DFT results

rev-vdW-DF2 run on reaction RuCp2* → Ru(cyclo[CCHCHCHCH])(Cp)* + H* on Ru(0001) (remark: this method missed its lab check) finished: barrier height from the adsorbed reactant to the transition state = 0.27 eV, apparent activation energy relative to the gas-phase reactant = -0.88 eV
rev-vdW-DF2 run on the reaction CH3CCHCCH* → CH2CCHCCH* + H* on Al/Co-terminated CoAl(110) (remark: this method missed its lab check) finished: barrier height from the adsorbed reactant to the transition state = 0.72 eV
r2SCAN+rVV10//rev-vdW-DF2 run on loss of one Cl atom from adsorbed MoCl5 to the surface, forming MoCl4* and Cl*, on Si-terminated Mo3Si(110) (remark: the same calculation in rev-vdW-DF2 missed its lab check; the saddle has no imaginary mode on a rigid slab; it probably has a faster way to split) finished: barrier height from the adsorbed reactant to the transition state = 0.35 eV, apparent activation energy relative to the gas-phase reactant = -3.54 eV
r2SCAN+rVV10//rev-vdW-DF2 run on O–P bond cleavage in adsorbed PO on Rh(111), leaving O* and P* (remark: the same calculation in rev-vdW-DF2 missed its lab check; the slab's lower magnetic state isn't used) finished: barrier height from the adsorbed reactant to the transition state = 1.47 eV
r2SCAN+rVV10//rev-vdW-DF2 run on dissociation step *Mo(CO)2 → *Mo(CO) + *CO on the (110) facet of Mo (remark: the same calculation in rev-vdW-DF2 missed its lab check; an earlier saddle may be higher; the saddle is mainly another motion than the bond's breaking; the top lies below the separated reactants or products) finished: barrier height from the adsorbed reactant to the transition state = 0.42 eV
r2SCAN+rVV10//rev-vdW-DF2 run on CH3CCHCCH(ads) → CH2CCHCCH(ads) + H(ads) on IrAl(110) with mixed Al/Ir termination (remark: the same calculation in rev-vdW-DF2 missed its lab check) finished: barrier height from the adsorbed reactant to the transition state = 0.93 eV
rev-vdW-DF2 run on MoO(OH)* → MoO* + OH* on the Si-terminated (10-11) surface of hexagonal MoSi2 (remark: this method missed its lab check; the barrier may be far too high, as the path may not begin at the reactant's lowest pose) finished: barrier height from the adsorbed reactant to the transition state = 1.08 eV
r2SCAN+rVV10//rev-vdW-DF2 run on loss of one H atom from adsorbed SiH3Cl to the surface, forming SiH2Cl* and H*, on Si-terminated NiSi2(111) (remark: the same calculation in rev-vdW-DF2 missed its lab check) finished: barrier height from the adsorbed reactant to the transition state = 0.56 eV, apparent activation energy relative to the gas-phase reactant = 0.26 eV
RPBE//rev-vdW-DF2 run on CCHCHCCHC* → CCHCHC* + CHC* on the Si-terminated C49-TiSi2(021) surface (a < c < b) finished: barrier height from the adsorbed reactant to the transition state = 1.43 eV
rev-vdW-DF2 run on surface reaction CH3CH2CH3* → CH3CH2CH2* + H* on the Si-terminated IrSi(011) surface (axes b < a < c) (remark: this method missed its lab check) finished: barrier height from the adsorbed reactant to the transition state = 1.05 eV, apparent activation energy relative to the gas-phase reactant = 0.70 eV
r2SCAN+rVV10//rev-vdW-DF2 run on decomposition of adsorbed SiI2N(C(CH3)(NCH3))(CH3) to adsorbed SiIN(C(CH3)(NCH3))(CH3) and adsorbed I over the Co/Si-terminated (100) surface of CoSi (remark: the same calculation in rev-vdW-DF2 missed its lab check; the saddle has no imaginary mode on a rigid slab; the slab's lower magnetic state isn't used) finished: barrier height from the adsorbed reactant to the transition state = 0.21 eV
r2SCAN+rVV10//rev-vdW-DF2 run on loss of one H atom from adsorbed AlH2Cl to the surface, forming AlHCl* and H*, on Al-terminated Al3Ta(110) (remark: the same calculation in rev-vdW-DF2 missed its lab check; the top lies below the separated reactants or products) finished: barrier height from the adsorbed reactant to the transition state = 0.65 eV, apparent activation energy relative to the gas-phase reactant = -1.74 eV
r2SCAN+rVV10//rev-vdW-DF2 run on the reaction Hf(NH2)Cl4* → Hf(NH)Cl4* + H* on Hf/N-terminated HfN(100) (remark: the same calculation in rev-vdW-DF2 missed its lab check; the program warned about an electronic state) finished: barrier height from the adsorbed reactant to the transition state = 1.38 eV
rev-vdW-DF2 run on elementary step *SiH2OC(CH3)(CHC(CH3)(O)) → *acac + *SiH2 over RuSi(110) (CsCl-type, Ru/Si-terminated), acac: acetylacetonate (remark: this method missed its lab check) finished: barrier height from the adsorbed reactant to the transition state = 1.04 eV
RPBE//rev-vdW-DF2 run on the reaction HCN* → CH* + N* on Ir(111) precovered with 3.9 C per nm², 1.03 nm² cell (remark: the barrier may be too high, as the path starts above the reactants' lowest state; the layer rearranges into a higher form than its reference, and a lower one may exist; the search may have missed a lower arrangement of the layer) finished: barrier height from the adsorbed reactant to the transition state = 1.68 eV, reverse barrier height, Eb,rev, from products at infinite separation on the surface = 1.73 eV, apparent activation energy relative to the gas-phase reactant = 1.24 eV, ΔΔE_TS (covered − clean, each vs. gas phase) = 1.00 eV
rev-vdW-DF2 run on the reaction AlH2Cl* → AlHCl* + H* on Al/Rh-terminated RhAl(110) (remark: this method missed its lab check; an earlier saddle may be higher) finished: barrier height from the adsorbed reactant to the transition state = 0.01 eV, apparent activation energy relative to the gas-phase reactant = -3.12 eV
r2SCAN+rVV10//rev-vdW-DF2 run on reaction Cu(acac)2* → Cu(acac)* + acac* on Al-terminated θ-CuAl2(001) precovered with 1.1 acac per nm², 1.83 nm² cell, acac: acetylacetonate (remark: the same calculation in rev-vdW-DF2 missed its lab check on clean surfaces' barriers; it may split as it lands; the barrier may be far too high, as the path may not begin at the reactant's lowest pose; the surface itself rearranges) finished: barrier height from the adsorbed reactant to the transition state = 1.43 eV
optB88-vdW//rev-vdW-DF2 run on breakup of surface-bound CH3CH into an adsorbed CH2CH fragment and one hydrogen adatom on the scandium/silicon-terminated (010) face of ScSi (c the shortest axis, b the longest) (remark: the same calculation in rev-vdW-DF2 missed its lab check) finished: barrier height from the adsorbed reactant to the transition state = 0.41 eV
r2SCAN+rVV10//rev-vdW-DF2 run on Co(CH2CHCH2)_ads → Co_ads + CH2CHCH2_ads step on the Si-terminated CoSi2(111) surface (remark: the same calculation in rev-vdW-DF2 missed its lab check) finished: barrier height from the adsorbed reactant to the transition state = 0.77 eV
RPBE//rev-vdW-DF2 run on reaction Mo(NH3)(Cp)* → Mo(NH3)* + (Cp)* on Mo/N-terminated β-Mo2N(001) (remark: DFT didn't follow the whole path) finished: barrier height from the adsorbed reactant to the transition state = 1.20 eV
rev-vdW-DF2 run on elementary step AlBrI2* → AlI2* + Br* on the Al-terminated (110) surface of γ-TiAl (remark: this method missed its lab check) finished: barrier height from the adsorbed reactant to the transition state = 0.07 eV, apparent activation energy relative to the gas-phase reactant = -2.19 eV
r2SCAN+rVV10//rev-vdW-DF2 run on decomposition of adsorbed CNH to adsorbed NH and adsorbed atomic carbon on Al/Sc-terminated Al3Sc(111) (remark: the same calculation in rev-vdW-DF2 missed its lab check) finished: barrier height from the adsorbed reactant to the transition state = 0.35 eV
rev-vdW-DF2 run on dissociation step Al(C5H7O2)* → Al* + C5H7O2* (C5H7O2 = acetylacetonate) on Cu(111), acac: acetylacetonate (remark: this method missed its lab check) finished: barrier height from the adsorbed reactant to the transition state = 2.34 eV
rev-vdW-DF2 run on NiSi(111) surface reaction SiH2N(C(CH3)(NCH(CH3)2))(CH(CH3)2) → SiHN(C(CH3)(NCH(CH3)2))(CH(CH3)2) + H (Ni/Si termination, all species adsorbed) (remark: this method missed its lab check; the surface itself rearranges) finished: barrier height from the adsorbed reactant to the transition state = 0.17 eV
r2SCAN+rVV10//rev-vdW-DF2 run on CH3N(CH2)CH3* → CH3N(CH)CH3* + H* on W(110) (remark: the same calculation in rev-vdW-DF2 missed its lab check) finished: barrier height from the adsorbed reactant to the transition state = 0.52 eV
optB88-vdW//rev-vdW-DF2 run on the reaction Al(CH3)Cl2* → Al(CH3)Cl* + Cl* on Al/Ni-terminated NiAl(110) (remark: the same calculation in rev-vdW-DF2 missed its lab check) finished: barrier height from the adsorbed reactant to the transition state = 0.44 eV, apparent activation energy relative to the gas-phase reactant = -1.14 eV
rev-vdW-DF2 run on *AlH(CH3)Cl → *AlHCl + *CH3 on the Al-terminated (100) facet of RuAl (remark: this method missed its lab check) finished: barrier height from the adsorbed reactant to the transition state = 1.26 eV, apparent activation energy relative to the gas-phase reactant = -1.02 eV
optB88-vdW//rev-vdW-DF2 run on the reaction SiBr3N(CH3)2* → N(CH3)2* + SiBr3* on Si-terminated TiSi(210) (axes b < c < a) (remark: the same calculation in rev-vdW-DF2 missed its lab check) finished: barrier height from the adsorbed reactant to the transition state = 1.12 eV, apparent activation energy relative to the gas-phase reactant = -0.03 eV
RPBE//rev-vdW-DF2 run on the reaction SiCl3CH2CHCH2* → CH2CHCH2* + SiCl3* on Si-terminated PtSi(011) (axes b < a < c) (remark: a lower path, on which other bonds change too, may exist) finished: barrier height from the adsorbed reactant to the transition state = 1.65 eV, apparent activation energy relative to the gas-phase reactant = 0.91 eV
rev-vdW-DF2 run on dissociation of adsorbed Ta(NH)Cl4 to adsorbed TaCl4 and NH on N-terminated ε-TaN(10-11) (remark: this method missed its lab check; a bond is so stretched that an adsorbate may be little more than its pieces; the barrier may be far too high, as the path may not begin at the reactant's lowest pose) finished: barrier height from the adsorbed reactant to the transition state = 1.45 eV
rev-vdW-DF2 run on loss of one H atom from adsorbed Ta(CH3)2 to the surface, forming Ta(CH2)(CH3)* and H*, on Si-terminated TaSi2(10-12) (remark: this method missed its lab check; the barrier may be too low, as DFT didn't follow the whole path) finished: barrier height from the adsorbed reactant to the transition state = 0.78 eV
r2SCAN+rVV10//rev-vdW-DF2 run on the reaction Ti(CH3CH(CH3)O)4(NH)* → Ti(CH3CH(CH3)OH)(CH3CH(CH3)O)3N* on N/Ti-terminated TiN(100) (remark: the same calculation in rev-vdW-DF2 missed its lab check) finished: barrier height from the adsorbed reactant to the transition state = 1.47 eV